First-principles data

HSE06 + Boltzmann transport with a constant mean free path gives Heusler Rh2CuSn (crystal structure from r2SCAN) (remark: not checked against measurements) an orbital contribution to the transverse MR ratio (3-axis avg., B·λ = 100 T·nm) of 0.35 %, an orbital contribution to the transverse MR ratio (3-axis avg., B·λ = 1000 T·nm) of 16 %, a longitudinal orbital magnetoresistance Δρ/ρ at Bℓ = 100 T nm, averaged over three axes of 0.080 % and a longitudinal orbital magnetoresistance Δρ/ρ at Bℓ = 1000 T nm, averaged over three axes of 1.8 %.
PBEsol + Boltzmann transport with a constant mean free path gives ZrGa2 (Cmmm) (r2SCAN structure, axes a < c < b) (remark: not checked against measurements) an orbital contribution to the transverse MR ratio (3-axis avg., B·λ = 100 T·nm) of 2.4 %, an orbital contribution to the transverse MR ratio (3-axis avg., B·λ = 1000 T·nm) of 54 %, a longitudinal orbital magnetoresistance Δρ/ρ at Bℓ = 100 T nm, averaged over three axes of 1.1 % and a longitudinal orbital magnetoresistance Δρ/ρ at Bℓ = 1000 T nm, averaged over three axes of 18 %.
r²SCAN with spin–orbit coupling + Boltzmann transport with a constant mean free path gives orthorhombic LiSr2Ge3 (lithium strontium germanide) (Fddd) (r2SCAN-optimized geometry with lattice parameters a < b < c) (remark: not checked against measurements; its Fermi surface is small, so slight doping could change this greatly) an orbital contribution to the transverse MR ratio (3-axis avg., B·λ = 100 T·nm) of 3.3 %, an orbital contribution to the transverse MR ratio (3-axis avg., B·λ = 1000 T·nm) of 130 %, a longitudinal orbital magnetoresistance Δρ/ρ at Bℓ = 100 T nm, averaged over three axes of 1.2 % and a longitudinal orbital magnetoresistance Δρ/ρ at Bℓ = 1000 T nm, averaged over three axes of 15 %.
r²SCAN with spin–orbit coupling + Boltzmann transport with a constant mean free path predicts that AuSn2 (Pbca) (r2SCAN structure, axes a < b < c) (remark: not checked against measurements) has an orbital contribution to the transverse MR ratio (3-axis avg., B·λ = 100 T·nm) of 6.9 %, an orbital contribution to the transverse MR ratio (3-axis avg., B·λ = 1000 T·nm) of 130 %, a longitudinal orbital magnetoresistance Δρ/ρ at Bℓ = 100 T nm, averaged over three axes of 2.4 % and a longitudinal orbital magnetoresistance Δρ/ρ at Bℓ = 1000 T nm, averaged over three axes of 29 %.
r²SCAN with spin–orbit coupling + Boltzmann transport with a constant mean free path predicts that YZnSn (P63/mmc) (r2SCAN structure) (remark: not checked against measurements) has an orbital contribution to the transverse MR ratio (3-axis avg., B·λ = 100 T·nm) of 2.8 %, an orbital contribution to the transverse MR ratio (3-axis avg., B·λ = 1000 T·nm) of 61 %, a longitudinal orbital magnetoresistance Δρ/ρ at Bℓ = 100 T nm, averaged over three axes of 0.37 % and a longitudinal orbital magnetoresistance Δρ/ρ at Bℓ = 1000 T nm, averaged over three axes of 4.4 %.
LAK + Boltzmann transport with a constant mean free path gives CsCl-type CaHg (crystal structure from r2SCAN) (remark: not checked against measurements) an orbital contribution to the transverse MR ratio (3-axis avg., B·λ = 100 T·nm) of 1.5 %, an orbital contribution to the transverse MR ratio (3-axis avg., B·λ = 1000 T·nm) of 29 %, a longitudinal orbital magnetoresistance Δρ/ρ at Bℓ = 100 T nm, averaged over three axes of 0.28 % and a longitudinal orbital magnetoresistance Δρ/ρ at Bℓ = 1000 T nm, averaged over three axes of 4.4 %.
PBEsol + Boltzmann transport with a constant mean free path predicts that orthorhombic ReCoB (rhenium cobalt boride) (Pnma) (r2SCAN-relaxed structure, b < a < c) (remark: not checked against measurements) has an orbital contribution to the transverse MR ratio (3-axis avg., B·λ = 100 T·nm) of 1.8 %, an orbital contribution to the transverse MR ratio (3-axis avg., B·λ = 1000 T·nm) of 47 %, a longitudinal orbital magnetoresistance Δρ/ρ at Bℓ = 100 T nm, averaged over three axes of 0.76 % and a longitudinal orbital magnetoresistance Δρ/ρ at Bℓ = 1000 T nm, averaged over three axes of 12 %.
PBEsol + Boltzmann transport with a constant mean free path predicts that tetragonal BaOs2P2 (barium osmium phosphide) (I4/mmm) (crystal structure from r2SCAN) (remark: not checked against measurements) has an orbital contribution to the transverse MR ratio (3-axis avg., B·λ = 100 T·nm) of 0.53 %, an orbital contribution to the transverse MR ratio (3-axis avg., B·λ = 1000 T·nm) of 29 %, a longitudinal orbital magnetoresistance Δρ/ρ at Bℓ = 100 T nm, averaged over three axes of 0.17 % and a longitudinal orbital magnetoresistance Δρ/ρ at Bℓ = 1000 T nm, averaged over three axes of 5.2 %.
PBEsol + Boltzmann transport with a constant mean free path gives CaCu (P21/m) (r2SCAN structure, axes b < a < c) (remark: not checked against measurements) an orbital contribution to the transverse MR ratio (3-axis avg., B·λ = 100 T·nm) of 5.0 %, an orbital contribution to the transverse MR ratio (3-axis avg., B·λ = 1000 T·nm) of 86 %, a longitudinal orbital magnetoresistance Δρ/ρ at Bℓ = 100 T nm, averaged over three axes of 1.8 % and a longitudinal orbital magnetoresistance Δρ/ρ at Bℓ = 1000 T nm, averaged over three axes of 20 %.
HSE06 + Boltzmann transport with a constant mean free path gives tetragonal LaIrP (lanthanum iridium phosphide) (I4_1md) (crystal structure from r2SCAN) (remark: not checked against measurements) an orbital contribution to the transverse MR ratio (3-axis avg., B·λ = 100 T·nm) of 1.9 %, an orbital contribution to the transverse MR ratio (3-axis avg., B·λ = 1000 T·nm) of 44 %, a longitudinal orbital magnetoresistance Δρ/ρ at Bℓ = 100 T nm, averaged over three axes of 0.51 % and a longitudinal orbital magnetoresistance Δρ/ρ at Bℓ = 1000 T nm, averaged over three axes of 9.8 %.
LAK + Boltzmann transport with a constant mean free path predicts that tetragonal LiIrSn4 intermetallic (I4/mcm) (crystal structure from r2SCAN) (remark: not checked against measurements) has an orbital contribution to the transverse MR ratio (3-axis avg., B·λ = 100 T·nm) of 6.1 %, an orbital contribution to the transverse MR ratio (3-axis avg., B·λ = 1000 T·nm) of 180 %, a longitudinal orbital magnetoresistance Δρ/ρ at Bℓ = 100 T nm, averaged over three axes of 2.9 % and a longitudinal orbital magnetoresistance Δρ/ρ at Bℓ = 1000 T nm, averaged over three axes of 33 %.
LAK + Boltzmann transport with a constant mean free path predicts that cubic Laves phase TiCr2 (crystal structure from r2SCAN) (remark: not checked against measurements) has an orbital contribution to the transverse MR ratio (3-axis avg., B·λ = 100 T·nm) of 0.56 %, an orbital contribution to the transverse MR ratio (3-axis avg., B·λ = 1000 T·nm) of 22 %, a longitudinal orbital magnetoresistance Δρ/ρ at Bℓ = 100 T nm, averaged over three axes of 0.087 % and a longitudinal orbital magnetoresistance Δρ/ρ at Bℓ = 1000 T nm, averaged over three axes of 3.5 %.
LAK + Boltzmann transport with a constant mean free path gives hexagonal close-packed Os (crystal structure from r2SCAN) (remark: not checked against measurements) an orbital contribution to the transverse MR ratio (3-axis avg., B·λ = 100 T·nm) of 0.29 %, an orbital contribution to the transverse MR ratio (3-axis avg., B·λ = 1000 T·nm) of 10 %, a longitudinal orbital magnetoresistance Δρ/ρ at Bℓ = 100 T nm, averaged over three axes of 0.077 % and a longitudinal orbital magnetoresistance Δρ/ρ at Bℓ = 1000 T nm, averaged over three axes of 2.4 %.
r²SCAN + Boltzmann transport with a constant mean free path gives beta′-TaRu (crystal structure from r2SCAN) (remark: not checked against measurements; the lattice has imaginary phonons at 295 K in one or more functionals) an orbital contribution to the transverse MR ratio (3-axis avg., B·λ = 100 T·nm) of 0.45 %, an orbital contribution to the transverse MR ratio (3-axis avg., B·λ = 1000 T·nm) of 19 %, a longitudinal orbital magnetoresistance Δρ/ρ at Bℓ = 100 T nm, averaged over three axes of 0.20 % and a longitudinal orbital magnetoresistance Δρ/ρ at Bℓ = 1000 T nm, averaged over three axes of 7.2 %.
r²SCAN with spin–orbit coupling + Boltzmann transport with a constant mean free path predicts that YIrSi3 (I4mm) (r2SCAN structure) (remark: not checked against measurements) has an orbital contribution to the transverse MR ratio (3-axis avg., B·λ = 100 T·nm) of 0.77 %, an orbital contribution to the transverse MR ratio (3-axis avg., B·λ = 1000 T·nm) of 28 %, a longitudinal orbital magnetoresistance Δρ/ρ at Bℓ = 100 T nm, averaged over three axes of 0.33 % and a longitudinal orbital magnetoresistance Δρ/ρ at Bℓ = 1000 T nm, averaged over three axes of 11 %.
HSE06 + Boltzmann transport with a constant mean free path gives CaPb3 (Pm-3m) (r2SCAN structure) (remark: not checked against measurements; the lattice has imaginary phonons at 295 K in one or more functionals) an orbital contribution to the transverse MR ratio (3-axis avg., B·λ = 100 T·nm) of 7.7 %, an orbital contribution to the transverse MR ratio (3-axis avg., B·λ = 1000 T·nm) of 140 %, a longitudinal orbital magnetoresistance Δρ/ρ at Bℓ = 100 T nm, averaged over three axes of 2.4 % and a longitudinal orbital magnetoresistance Δρ/ρ at Bℓ = 1000 T nm, averaged over three axes of 19 %.
PBEsol + Boltzmann transport with a constant mean free path predicts that La3Tl5 (Cmcm) (r2SCAN structure, axes b < a < c) (remark: not checked against measurements) has an orbital contribution to the transverse MR ratio (3-axis avg., B·λ = 100 T·nm) of 4.7 %, an orbital contribution to the transverse MR ratio (3-axis avg., B·λ = 1000 T·nm) of 91 %, a longitudinal orbital magnetoresistance Δρ/ρ at Bℓ = 100 T nm, averaged over three axes of 2.0 % and a longitudinal orbital magnetoresistance Δρ/ρ at Bℓ = 1000 T nm, averaged over three axes of 25 %.
LAK + Boltzmann transport with a constant mean free path predicts that rhombohedral LuMo6Se8 (lutetium molybdenum selenide) (R-3) (crystal structure from r2SCAN) (remark: not checked against measurements) has an orbital contribution to the transverse MR ratio (3-axis avg., B·λ = 100 T·nm) of 1.5 %, an orbital contribution to the transverse MR ratio (3-axis avg., B·λ = 1000 T·nm) of 40 %, a longitudinal orbital magnetoresistance Δρ/ρ at Bℓ = 100 T nm, averaged over three axes of 0.71 % and a longitudinal orbital magnetoresistance Δρ/ρ at Bℓ = 1000 T nm, averaged over three axes of 26 %.
r²SCAN + Boltzmann transport with a constant mean free path gives V2AlC MAX phase (P6_3/mmc) (crystal structure from r2SCAN) (remark: not checked against measurements) an orbital contribution to the transverse MR ratio (3-axis avg., B·λ = 100 T·nm) of 0.84 %, an orbital contribution to the transverse MR ratio (3-axis avg., B·λ = 1000 T·nm) of 26 %, a longitudinal orbital magnetoresistance Δρ/ρ at Bℓ = 100 T nm, averaged over three axes of 0.41 % and a longitudinal orbital magnetoresistance Δρ/ρ at Bℓ = 1000 T nm, averaged over three axes of 11 %.
r²SCAN + Boltzmann transport with a constant mean free path predicts that La2Ir3Ge5 (Ibam) (r2SCAN structure, axes c < a < b) (remark: not checked against measurements) has an orbital contribution to the transverse MR ratio (3-axis avg., B·λ = 100 T·nm) of 5.8 %, an orbital contribution to the transverse MR ratio (3-axis avg., B·λ = 1000 T·nm) of 110 %, a longitudinal orbital magnetoresistance Δρ/ρ at Bℓ = 100 T nm, averaged over three axes of 2.5 % and a longitudinal orbital magnetoresistance Δρ/ρ at Bℓ = 1000 T nm, averaged over three axes of 30 %.
r²SCAN with spin–orbit coupling + Boltzmann transport with a constant mean free path gives tetragonal ZrCuSi2 (zirconium copper silicide) (P4/nmm) (crystal structure from r2SCAN) (remark: not checked against measurements) an orbital contribution to the transverse MR ratio (3-axis avg., B·λ = 100 T·nm) of 2.6 %, an orbital contribution to the transverse MR ratio (3-axis avg., B·λ = 1000 T·nm) of 58 %, a longitudinal orbital magnetoresistance Δρ/ρ at Bℓ = 100 T nm, averaged over three axes of 1.1 % and a longitudinal orbital magnetoresistance Δρ/ρ at Bℓ = 1000 T nm, averaged over three axes of 17 %.
r²SCAN + Boltzmann transport with a constant mean free path predicts that hexagonal Mg3Pd intermetallic (P6_3/mmc) (crystal structure from r2SCAN) (remark: not checked against measurements) has an orbital contribution to the transverse MR ratio (3-axis avg., B·λ = 100 T·nm) of 2.8 %, an orbital contribution to the transverse MR ratio (3-axis avg., B·λ = 1000 T·nm) of 45 %, a longitudinal orbital magnetoresistance Δρ/ρ at Bℓ = 100 T nm, averaged over three axes of 1.6 % and a longitudinal orbital magnetoresistance Δρ/ρ at Bℓ = 1000 T nm, averaged over three axes of 24 %.
r²SCAN with spin–orbit coupling + Boltzmann transport with a constant mean free path gives orthorhombic CaPtGe2 (calcium platinum germanide) (Immm) (r2SCAN-optimized geometry with lattice parameters a < b < c) (remark: not checked against measurements) an orbital contribution to the transverse MR ratio (3-axis avg., B·λ = 100 T·nm) of 1.7 %, an orbital contribution to the transverse MR ratio (3-axis avg., B·λ = 1000 T·nm) of 50 %, a longitudinal orbital magnetoresistance Δρ/ρ at Bℓ = 100 T nm, averaged over three axes of 0.84 % and a longitudinal orbital magnetoresistance Δρ/ρ at Bℓ = 1000 T nm, averaged over three axes of 24 %.
r²SCAN with spin–orbit coupling + Boltzmann transport with a constant mean free path gives hexagonal NiRhP (nickel rhodium phosphide) (P-62m) (crystal structure from r2SCAN) (remark: not checked against measurements) an orbital contribution to the transverse MR ratio (3-axis avg., B·λ = 100 T·nm) of 0.93 %, an orbital contribution to the transverse MR ratio (3-axis avg., B·λ = 1000 T·nm) of 41 %, a longitudinal orbital magnetoresistance Δρ/ρ at Bℓ = 100 T nm, averaged over three axes of 0.18 % and a longitudinal orbital magnetoresistance Δρ/ρ at Bℓ = 1000 T nm, averaged over three axes of 4.6 %.